Compound	Space group	System	Theory	Remark	Result
TiMnO4	P2/c	-	LDA+U+SOC	not the ground state	harmonic average of the effective mass of holes over crystal directions 2.915 m_e; largest single-site spin moment (m_max) 2.992 Bohr magnetons; maximum absolute local orbital moment 0.021 Bohr magnetons
SrYCuSe3	P21/m	-	GGA-PBEsol	doubtful	harmonic average of the effective mass of holes over crystal directions 0.716 m_e
Hf2ZrNi3PdAs4	Cm	-	r2SCAN+rVV10	-	harmonic average of the effective mass of holes over crystal directions 0.574 m_e; excess enthalpy over a mechanical mixture of I-42m Hf2ZrNi4As4 and I-42m Hf2ZrPd4As4 5.322 meV atom⁻¹
Mo2O2ICl7	P1	-	mTASK	doubtful	harmonic average of the effective mass of holes over crystal directions 3.632 m_e
RaCa2As2	P-3m1	-	r²SCAN	doubtful	harmonic average of the effective mass of holes over crystal directions 1.077 m_e
ZrF4	Ccce	free-standing 2D crystal, 2 monolayers	rVV10	doubtful	harmonic average of the effective mass of holes over crystal directions 2.499 m_e
HfP2O6F2	P-3m1	-	r2SCAN+D3(BJ)	doubtful	harmonic average of the effective mass of holes over crystal directions 2.144 m_e
RbKMg2BiSb	Imm2	-	mBEEF	doubtful	harmonic average of the effective mass of holes over crystal directions 0.506 m_e
NaAuBr2	R-3m	-	GGA-PBEsol	doubtful	harmonic average of the effective mass of holes over crystal directions 1.598 m_e
BaGe3TeSe3	Cm	-	r²SCAN	-	harmonic average of the effective mass of holes over crystal directions 0.628 m_e
BaPb3O4	Pm	-	rSCAN	-	harmonic average of the effective mass of holes over crystal directions 1.001 m_e
HfS2	R-3m	free-standing 2D crystal, 2 monolayers	rVV10	-	harmonic average of the effective mass of holes over crystal directions 0.265 m_e